Simulation summary

crystal; system; functional; remark; log10 of the unblocked reaction probability per gas-surface encounter at 300 °C (no blocking by the layer)
N2H4(ads) → 2 NH2(ads) on Mo(110) with 7.1 preadsorbed F atoms per nm²; simulation cell of 1.12 nm² in the surface plane; harmonic transition-state theory on optB88-vdW//rev-vdW-DF2; "the same calculation in rev-vdW-DF2 missed its lab check on clean surfaces' barriers; the layer rearranges into a higher form than its reference, and a lower one may exist; any barrier to entering the layer is left out"; 0.0